Calculated properties

Q: What does DFT-HSE06 give for Al2TaNbO8 (space group #8)?
A: The computed largest energy gap near the Fermi level is 5.232 eV and the computed energy of the lowest unoccupied state relative to the highest occupied state is 5.232 eV.